Relaxed structures from a DFT study of Be on Ga's site next to interstitial Be in GaN (P63mc)

They can include metastable forms and reference structures, such as a clean host or a free molecule. Learned potentials proposed many of the starting structures, and made any amorphous part.

A periodic cell (Be2Ga77N78, charge +1), relaxed in HSE06:
157
Lattice="11.1469 -2.7582 5.178 -1.5924 -8.2745 10.356 6.3697 -5.5163 -10.356" pbc="T T T"
N 7.913 -6.389 -8.449
Ga 6.356 -7.342 -7.771
N 9.552 -7.405 -5.938
N 6.376 -7.354 -5.824
N 12.727 -7.356 -5.828
N 4.776 -4.597 -5.814
Ga 6.443 -9.175 -5.168
Ga 7.992 -6.475 -5.212
Ga 11.113 -6.475 -5.213
Ga 4.785 -6.434 -5.174
N 7.978 -6.459 -3.253
N 11.13 -6.459 -3.253
N 9.555 -9.266 -3.182
N 6.382 -9.199 -3.222
N 12.726 -9.2 -3.222
N 15.912 -9.193 -3.23
N 4.784 -6.434 -3.216
N 3.186 -3.676 -3.214
N 6.37 -3.689 -3.22
Ga 4.78 -10.111 -2.594
Ga 14.326 -10.109 -2.586
Ga 6.38 -7.356 -2.595
Ga 9.555 -7.399 -2.616
Ga 12.729 -7.357 -2.593
Ga 15.913 -7.352 -2.59
Ga 4.775 -4.596 -2.579
Ga 7.969 -4.616 -2.604
Ga 7.945 -10.127 -2.543
Ga 11.165 -10.127 -2.54
N 6.366 -12.855 -0.653
N 9.558 -7.364 -0.651
N 4.774 -10.108 -0.64
N 7.956 -10.114 -0.608
N 11.161 -10.114 -0.605
N 14.339 -10.11 -0.632
N 3.183 -7.354 -0.629
N 6.371 -7.353 -0.638
N 12.74 -7.355 -0.637
N 4.764 -4.587 -0.602
N 7.963 -4.602 -0.645
N 11.151 -4.597 -0.643
N 3.177 -1.832 -0.61
Ga 7.961 -11.954 0.005
Ga 11.163 -11.952 0.008
Ga 4.767 -11.946 -0.007
Ga 14.36 -11.948 -0.001
Ga 6.362 -9.192 0.007
Ga 9.558 -9.194 0.008
Ga 12.751 -9.188 0.016
Ga 4.778 -6.443 -0.007
Ga 7.971 -6.441 -0.008
Ga 11.146 -6.44 -0.004
Ga 14.33 -6.438 0.003
Ga 3.181 -3.661 0.023
Ga 6.38 -3.676 -0.01
Ga 1.557 -0.897 -0.039
N 9.593 -14.663 1.906
N 4.759 -11.939 1.947
N 7.962 -6.433 1.95
N 9.548 -3.676 1.947
N 7.959 -11.949 1.955
N 11.16 -11.939 1.957
N 14.338 -11.949 1.951
N 3.175 -9.195 1.952
N 6.362 -9.192 1.96
N 9.554 -9.19 1.96
N 12.747 -9.183 1.971
N 1.588 -6.446 1.961
N 4.774 -6.445 1.959
N 11.148 -6.438 1.956
N 6.368 -3.676 1.957
N 3.181 -3.634 2.1
Ga 3.18 -1.638 2.476
Ga 12.746 -12.869 2.587
Ga 6.348 -12.836 2.588
Ga 9.569 -12.837 2.589
Ga 4.767 -10.109 2.593
Ga 7.961 -10.108 2.589
Ga 11.152 -10.103 2.592
Ga 14.337 -10.113 2.592
Ga 3.181 -7.371 2.591
Ga 6.381 -7.362 2.588
Ga 9.554 -7.353 2.591
Ga 12.743 -7.347 2.603
Ga 1.532 -4.639 2.564
Ga 4.831 -4.637 2.563
Ga 7.967 -4.597 2.592
Ga 11.137 -4.597 2.579
Ga 6.375 -1.828 2.582
Be 3.181 -3.475 3.878
N 14.321 -15.627 4.537
N 6.372 -12.887 4.537
N 9.545 -12.885 4.537
N 12.734 -12.873 4.54
N 1.591 -10.114 4.544
N 4.777 -10.118 4.547
N 7.954 -10.107 4.542
N 11.141 -10.113 4.548
N 3.186 -7.365 4.54
N 6.349 -7.327 4.541
N 9.543 -7.347 4.546
N 7.899 -4.586 4.546
N 11.116 -4.595 4.534
N 12.744 -7.343 4.58
N 1.805 -4.489 4.59
N 4.562 -4.49 4.59
Ga 12.727 -14.711 5.174
Ga 4.78 -11.965 5.18
Ga 7.957 -11.954 5.171
Ga 11.137 -11.963 5.176
Ga 14.326 -11.957 5.176
Ga 3.183 -9.208 5.185
Ga 6.362 -9.187 5.176
Ga 9.547 -9.191 5.178
Ga 12.735 -9.202 5.173
Ga 1.616 -6.43 5.17
Ga 4.754 -6.429 5.174
Ga 7.951 -6.424 5.184
Ga 11.131 -6.427 5.176
Ga 6.292 -3.658 5.188
Ga 9.517 -3.671 5.174
Be 3.185 -4.161 5.641
N 12.728 -14.714 7.127
N 7.96 -11.957 7.124
N 11.138 -11.962 7.13
N 3.184 -9.196 7.14
N 6.371 -9.194 7.126
N 9.553 -9.192 7.132
N 1.592 -6.432 7.119
N 4.782 -6.433 7.123
N 7.963 -6.434 7.136
N 11.143 -6.433 7.14
Ga 9.544 -12.892 7.754
Ga 12.732 -12.878 7.767
Ga 1.59 -10.114 7.772
Ga 4.785 -10.121 7.759
Ga 7.961 -10.119 7.761
Ga 11.13 -10.13 7.764
Ga -0.004 -7.351 7.753
Ga 3.187 -7.351 7.76
Ga 6.373 -7.359 7.766
Ga 9.545 -7.356 7.775
N 4.789 -10.115 9.712
N 7.974 -10.11 9.715
N 11.167 -10.089 9.717
N 6.389 -7.352 9.719
N 3.193 -7.337 9.707
N 9.612 -7.344 9.726
Ga 7.964 -11.953 10.346
Ga 3.206 -9.174 10.317
Ga 11.15 -11.949 10.353
Ga 6.382 -9.191 10.35
Ga 9.562 -9.185 10.355
N 11.145 -11.953 12.311
N 6.371 -9.192 12.303
N 9.552 -9.191 12.304
Ga 7.961 -10.111 12.94

A periodic cell (Be2Ga77N78, charge +1), relaxed in DD-r2SCAN (18.4% exact exchange):
157
Lattice="11.0986 -2.7462 5.1569 -1.5855 -8.2385 10.3138 6.342 -5.4924 -10.3138" pbc="T T T"
N 7.879 -6.361 -8.415
Ga 6.329 -7.311 -7.739
N 9.511 -7.369 -5.915
N 6.349 -7.323 -5.8
N 12.672 -7.324 -5.804
N 4.756 -4.578 -5.79
Ga 4.766 -6.406 -5.153
Ga 7.958 -6.446 -5.19
Ga 11.066 -6.446 -5.19
Ga 6.415 -9.136 -5.147
N 6.355 -9.16 -3.209
N 9.515 -9.226 -3.165
N 12.672 -9.161 -3.209
N 15.844 -9.153 -3.217
N 4.764 -6.406 -3.203
N 7.944 -6.431 -3.239
N 11.083 -6.431 -3.24
N 3.173 -3.66 -3.201
N 6.343 -3.673 -3.207
Ga 4.76 -10.067 -2.583
Ga 14.264 -10.066 -2.575
Ga 9.514 -7.367 -2.604
Ga 6.353 -7.325 -2.584
Ga 12.674 -7.326 -2.582
Ga 15.845 -7.321 -2.579
Ga 4.755 -4.576 -2.567
Ga 7.935 -4.597 -2.593
Ga 7.91 -10.084 -2.531
Ga 11.119 -10.084 -2.528
N 6.339 -12.8 -0.65
N 4.754 -10.064 -0.637
N 7.922 -10.07 -0.604
N 11.113 -10.07 -0.601
N 14.278 -10.066 -0.629
N 3.17 -7.323 -0.626
N 6.344 -7.321 -0.635
N 9.517 -7.332 -0.648
N 12.686 -7.324 -0.635
N 4.744 -4.567 -0.599
N 7.93 -4.583 -0.643
N 11.104 -4.578 -0.64
N 3.165 -1.824 -0.607
Ga 4.747 -11.895 -0.007
Ga 7.927 -11.903 0.006
Ga 11.116 -11.901 0.009
Ga 14.298 -11.897 0
Ga 6.335 -9.152 0.008
Ga 9.517 -9.155 0.009
Ga 12.697 -9.148 0.017
Ga 4.758 -6.415 -0.007
Ga 7.937 -6.413 -0.007
Ga 11.099 -6.412 -0.003
Ga 14.269 -6.41 0.004
Ga 6.354 -3.661 -0.01
Ga 3.169 -3.646 0.025
Ga 1.55 -0.894 -0.039
N 9.553 -14.6 1.898
N 4.739 -11.887 1.939
N 7.926 -11.898 1.947
N 11.113 -11.887 1.949
N 14.277 -11.898 1.943
N 3.162 -9.156 1.944
N 7.928 -6.406 1.942
N 11.101 -6.411 1.948
N 6.342 -3.66 1.948
N 9.507 -3.661 1.938
N 6.335 -9.153 1.952
N 9.514 -9.151 1.952
N 12.693 -9.143 1.964
N 1.582 -6.42 1.952
N 4.755 -6.418 1.95
N 3.168 -3.619 2.088
Ga 3.167 -1.631 2.464
Ga 6.321 -12.78 2.578
Ga 9.529 -12.781 2.579
Ga 12.692 -12.813 2.577
Ga 4.747 -10.066 2.583
Ga 7.927 -10.065 2.579
Ga 11.104 -10.06 2.582
Ga 14.276 -10.07 2.582
Ga 3.169 -7.34 2.581
Ga 6.354 -7.331 2.578
Ga 9.513 -7.321 2.58
Ga 12.688 -7.315 2.594
Ga 1.525 -4.62 2.554
Ga 4.813 -4.618 2.553
Ga 7.934 -4.578 2.582
Ga 11.09 -4.578 2.568
Ga 6.349 -1.82 2.572
Be 3.168 -3.459 3.86
N 14.26 -15.56 4.519
N 6.345 -12.831 4.519
N 9.505 -12.83 4.519
N 12.68 -12.817 4.521
N 1.585 -10.071 4.525
N 4.757 -10.075 4.529
N 7.921 -10.063 4.523
N 11.094 -10.07 4.53
N 3.173 -7.333 4.522
N 6.324 -7.296 4.522
N 9.503 -7.316 4.528
N 7.866 -4.567 4.527
N 11.068 -4.575 4.515
N 12.69 -7.312 4.561
N 1.794 -4.473 4.569
N 4.547 -4.474 4.569
Ga 1.607 -6.403 5.149
Ga 12.672 -14.648 5.154
Ga 4.76 -11.913 5.16
Ga 7.924 -11.903 5.151
Ga 11.09 -11.911 5.155
Ga 14.264 -11.906 5.155
Ga 3.17 -9.168 5.164
Ga 9.507 -9.152 5.157
Ga 12.68 -9.162 5.152
Ga 6.335 -9.147 5.155
Ga 4.736 -6.402 5.153
Ga 7.918 -6.397 5.163
Ga 11.084 -6.4 5.155
Ga 9.477 -3.656 5.153
Ga 6.266 -3.643 5.167
Be 3.172 -4.144 5.62
N 12.673 -14.651 7.098
N 7.927 -11.905 7.095
N 11.091 -11.911 7.101
N 3.171 -9.157 7.111
N 6.344 -9.154 7.097
N 9.513 -9.152 7.103
N 1.586 -6.404 7.089
N 4.763 -6.405 7.094
N 7.929 -6.406 7.107
N 11.095 -6.405 7.111
Ga 9.503 -12.837 7.723
Ga 12.677 -12.823 7.736
Ga 1.584 -10.07 7.741
Ga 4.765 -10.077 7.727
Ga 7.927 -10.076 7.73
Ga 11.082 -10.088 7.732
Ga -0.003 -7.319 7.722
Ga 3.174 -7.319 7.729
Ga 6.346 -7.327 7.735
Ga 9.504 -7.325 7.744
N 4.769 -10.071 9.672
N 7.94 -10.067 9.675
N 11.118 -10.047 9.677
N 3.18 -7.305 9.668
N 6.363 -7.32 9.679
N 9.571 -7.313 9.686
Ga 7.931 -11.901 10.304
Ga 11.102 -11.898 10.312
Ga 6.355 -9.152 10.309
Ga 3.193 -9.134 10.275
Ga 9.521 -9.146 10.313
N 11.097 -11.901 12.261
N 6.345 -9.152 12.252
N 9.512 -9.152 12.254
Ga 7.928 -10.068 12.888

A periodic cell (Be2Ga77N78, charge +1), relaxed in r2SCAN:
157
Lattice="11.1433 -2.7573 5.1844 -1.5919 -8.2718 10.3687 6.3676 -5.5145 -10.3687" pbc="T T T"
N 7.91 -6.386 -8.461
Ga 6.354 -7.34 -7.779
N 9.55 -7.399 -5.947
N 6.375 -7.352 -5.832
N 12.724 -7.354 -5.836
N 4.776 -4.596 -5.822
Ga 6.441 -9.174 -5.173
Ga 7.99 -6.472 -5.217
Ga 11.11 -6.472 -5.217
Ga 4.785 -6.432 -5.179
N 7.976 -6.457 -3.258
N 11.127 -6.457 -3.258
N 9.553 -9.264 -3.187
N 6.38 -9.197 -3.227
N 12.723 -9.198 -3.227
N 15.908 -9.19 -3.235
N 4.783 -6.432 -3.221
N 3.186 -3.675 -3.219
N 6.369 -3.689 -3.225
Ga 4.779 -10.108 -2.595
Ga 14.322 -10.106 -2.588
Ga 6.379 -7.354 -2.597
Ga 9.553 -7.397 -2.618
Ga 12.725 -7.355 -2.595
Ga 15.909 -7.35 -2.592
Ga 4.774 -4.594 -2.58
Ga 7.967 -4.615 -2.606
Ga 7.943 -10.124 -2.543
Ga 11.163 -10.124 -2.54
N 6.365 -12.851 -0.655
N 9.556 -7.362 -0.653
N 4.773 -10.105 -0.641
N 7.954 -10.111 -0.608
N 11.158 -10.111 -0.606
N 14.336 -10.107 -0.633
N 3.183 -7.352 -0.631
N 6.37 -7.351 -0.64
N 12.737 -7.353 -0.639
N 4.763 -4.586 -0.604
N 7.962 -4.601 -0.647
N 11.149 -4.596 -0.645
N 3.177 -1.832 -0.612
Ga 7.959 -11.951 0.006
Ga 4.766 -11.943 -0.006
Ga 11.161 -11.949 0.009
Ga 14.356 -11.945 0.001
Ga 6.36 -9.189 0.009
Ga 9.556 -9.191 0.01
Ga 12.748 -9.185 0.018
Ga 4.778 -6.441 -0.007
Ga 7.969 -6.439 -0.007
Ga 11.144 -6.438 -0.003
Ga 14.327 -6.436 0.004
Ga 3.181 -3.66 0.027
Ga 6.379 -3.676 -0.009
Ga 1.557 -0.897 -0.038
N 9.593 -14.658 1.907
N 4.758 -11.935 1.948
N 9.546 -3.676 1.948
N 7.958 -11.946 1.956
N 11.158 -11.935 1.958
N 14.334 -11.946 1.953
N 3.175 -9.193 1.954
N 6.361 -9.19 1.961
N 9.552 -9.188 1.962
N 12.744 -9.18 1.973
N 1.588 -6.446 1.962
N 4.774 -6.445 1.959
N 7.96 -6.432 1.951
N 11.146 -6.437 1.957
N 6.368 -3.675 1.958
N 3.181 -3.633 2.1
Ga 3.18 -1.633 2.479
Ga 12.743 -12.865 2.592
Ga 6.346 -12.831 2.592
Ga 9.568 -12.832 2.594
Ga 4.766 -10.106 2.598
Ga 7.959 -10.105 2.593
Ga 11.149 -10.1 2.597
Ga 14.334 -10.11 2.597
Ga 3.181 -7.37 2.596
Ga 6.38 -7.36 2.593
Ga 9.552 -7.351 2.595
Ga 12.74 -7.344 2.608
Ga 1.53 -4.64 2.569
Ga 4.833 -4.638 2.568
Ga 7.966 -4.597 2.597
Ga 11.135 -4.596 2.583
Ga 6.374 -1.827 2.587
Be 3.181 -3.471 3.879
N 14.318 -15.623 4.542
N 6.37 -12.882 4.542
N 9.543 -12.881 4.542
N 12.731 -12.869 4.545
N 1.592 -10.112 4.548
N 7.953 -10.104 4.546
N 3.186 -7.364 4.545
N 6.35 -7.326 4.545
N 11.113 -4.594 4.539
N 4.776 -10.115 4.552
N 11.139 -10.111 4.553
N 9.541 -7.345 4.551
N 12.741 -7.341 4.584
N 7.898 -4.586 4.55
N 1.803 -4.489 4.595
N 4.563 -4.489 4.595
Ga 12.724 -14.707 5.182
Ga 4.779 -11.961 5.188
Ga 7.956 -11.951 5.179
Ga 11.135 -11.959 5.184
Ga 14.322 -11.954 5.184
Ga 3.183 -9.205 5.193
Ga 6.361 -9.184 5.184
Ga 9.545 -9.189 5.186
Ga 12.731 -9.199 5.181
Ga 1.614 -6.429 5.178
Ga 4.755 -6.427 5.182
Ga 7.95 -6.423 5.192
Ga 11.129 -6.426 5.183
Ga 6.291 -3.659 5.195
Ga 9.515 -3.671 5.182
Be 3.185 -4.163 5.649
N 12.724 -14.71 7.135
N 7.958 -11.953 7.132
N 11.135 -11.959 7.138
N 3.184 -9.194 7.148
N 6.37 -9.192 7.134
N 9.551 -9.189 7.14
N 1.592 -6.431 7.127
N 4.782 -6.432 7.131
N 7.961 -6.432 7.144
N 11.139 -6.431 7.148
Ga 9.542 -12.889 7.765
Ga 12.728 -12.875 7.778
Ga 1.59 -10.111 7.783
Ga 4.784 -10.118 7.769
Ga 7.959 -10.117 7.772
Ga 11.127 -10.128 7.775
Ga 6.372 -7.357 7.777
Ga 9.542 -7.355 7.786
Ga -0.003 -7.349 7.764
Ga 3.187 -7.349 7.77
N 4.788 -10.112 9.723
N 7.972 -10.108 9.726
N 11.163 -10.088 9.728
N 6.388 -7.35 9.73
N 3.193 -7.335 9.718
N 9.609 -7.343 9.737
Ga 3.206 -9.171 10.33
Ga 7.963 -11.949 10.36
Ga 11.147 -11.946 10.368
Ga 6.381 -9.189 10.365
Ga 9.559 -9.183 10.369
N 11.142 -11.95 12.325
N 6.37 -9.19 12.317
N 9.55 -9.189 12.318
Ga 7.96 -10.108 12.958
